Simulation summary

ZrCoB$_{4}$ [Pbam]; DFT (r2SCAN); wavelength at the reflectance minimum: 500 nm; reflectance R(λ$_{dip}$): 40 %
ZrZnGe$_{2}$ [P4/nmm]; DFT (r2SCAN); wavelength at the reflectance minimum: 430 nm; reflectance R(λ$_{dip}$): 51 %
PaC2 [I4/mmm]; DFT (r2SCAN); wavelength at the reflectance minimum: 400 nm; reflectance R(λ$_{dip}$): 27 %
ScTi$_{2}$Ru$_{3}$ [P4/mmm]; DFT (r2SCAN); wavelength at the reflectance minimum: 520 nm; reflectance R(λ$_{dip}$): 54 %
Ti4Se5S [C2/m]; DFT (r2SCAN); wavelength at the reflectance minimum: 440 nm; reflectance R(λ$_{dip}$): 28 %
TlSr(CO$_{3}$)$_{2}$ [C2/c]; DFT (r2SCAN); wavelength at the reflectance minimum: 540 nm; reflectance R(λ$_{dip}$): 5 %
La2Ni2GeP [P-6m2]; DFT (r2SCAN); wavelength at the reflectance minimum: 670 nm; reflectance R(λ$_{dip}$): 42 %
Y$_{4}$PtAl [F$\bar{4}$3m]; DFT (r2SCAN); wavelength at the reflectance minimum: 670 nm; reflectance R(λ$_{dip}$): 50 %
YPd$_{3}$Ga$_{2}$ [P6/mmm]; DFT (r2SCAN); wavelength at the reflectance minimum: 430 nm; reflectance R(λ$_{dip}$): 38 %
Sc$_{4}$NiPd$_{2}$Ag [R$\bar{3}$m]; DFT (r2SCAN); wavelength at the reflectance minimum: 450 nm; reflectance R(λ$_{dip}$): 28 %
La$_{4}$IrSn$_{3}$ [Pmm2]; DFT (r2SCAN); wavelength at the reflectance minimum: 520 nm; reflectance R(λ$_{dip}$): 43 %
V$_{5}$Mo$_{2}$ [C2/m]; DFT (r2SCAN); wavelength at the reflectance minimum: 420 nm; reflectance R(λ$_{dip}$): 54 %
CaInAs [P4/nmm]; r2SCAN+rVV10; wavelength at the reflectance minimum: 400 nm; reflectance R(λ$_{dip}$): 31 %
tantalum trisulfide [P2$_{1}$/m]; r2SCAN+rVV10; wavelength at the reflectance minimum: 400 nm; reflectance R(λ$_{dip}$): 24 %
Ni$_{2}$InSn [Pmmn]; DFT (r2SCAN); wavelength at the reflectance minimum: 510 nm; reflectance R(λ$_{dip}$): 48 %
Ca$_{2}$GaSn$_{2}$ [P4/mbm]; DFT (r2SCAN); wavelength at the reflectance minimum: 460 nm; reflectance R(λ$_{dip}$): 50 %